DFT results

Task: estimate the LDA result for Sc4Bi2O (I4/mmm).
Answer: density of states within about 0.2 eV of the Fermi level 0.821 states/eV per atom

Task: estimate the PBEsol result for Bi2AsS (11-20) (No. 166) (6.0 Å film) (remark: doubtful).
Answer: density of states within about 0.2 eV of the Fermi level 0.484 states/eV per atom

Task: estimate the PBEsol result for MgAg4Al2 (0001) (No. 166) (6.9 Å film).
Answer: density of states within about 0.2 eV of the Fermi level 0.296 states/eV per atom

Task: estimate the PBEsol result for rhodium dioxide (111) (No. 205) (8.3 Å film).
Answer: density of states within about 0.2 eV of the Fermi level 0.750 states/eV per atom

Task: estimate the r2SCAN result for the (101) surface of HfTi2Ge2 (P4/mbm) (12.2 Å film).
Answer: density of states within about 0.2 eV of the Fermi level 0.781 states/eV per atom

Q: What does mBEEF give for SrCoSi (P4/nmm)?
A: The density of states within about 0.2 eV of the Fermi level is 0.516 states/eV per atom.

Q: What does r2SCAN+SOC give for YAlC (110) (No. 63) (13.0 Å film)?
A: The density of states within about 0.2 eV of the Fermi level is 0.445 states/eV per atom.

Q: What does PBEsol give for a (110)-oriented film of Sn3AsTe2 (about 12 Å thick (on the ordered crystal's own axes), with Pb for the outermost Sn) (remark: doubtful)?
A: The density of states within about 0.2 eV of the Fermi level is 0.421 states/eV per atom.